Simulation summary

## intermetallic PtAuAl2 (P2_1/c)
PBEsol results
remark: doubtful: it relaxed to a cell whose proportions differ from the given one's by over 8%
computed band gap: 0.00 eV

## gallium selenide Ga3Se4 (P-43m), neutral selenium vacancy, 28-atom cell
TM results
density of states within about 0.4 eV of the Fermi level: 0.041 states/eV per atom

## Al2InScCu4Se8 (Amm2)
r2SCAN results
mean electron mass: 0.16 m_e

## HoVO4 (I41/amd), neutral Ho vacancy, 36-atom cell
PBEsol results
mean outward shift of the defect site's first shell of neighbours: 0.121 Å
largest shift of a host atom: 0.190 Å

## intermetallic Au4Cu (I4/mmm)
r2SCAN results
remark: doubtful: the k-mesh, or the interpolation on it, may be too coarse
density of states within about 0.4 eV of the Fermi level: 0.249 states/eV per atom

## 1T-TaS2 (P-3m1), lead substituting for tantalum, 1 in 18
r2SCAN+rVV10 results
substitution energy: 3.74 eV

## chromium manganese sulfide CrMn3S6 (R-3), lead substituting for manganese (site 2 of 2), 1 in 9
PBEsol+DMFT results
largest lasting moment of a d shell in the paramagnet: 4.247 μB
largest instantaneous moment of a d shell: 4.326 μB

## RbHgBiBr6 (P312)
HSE06 results
energy of formation: -1.02 eV/atom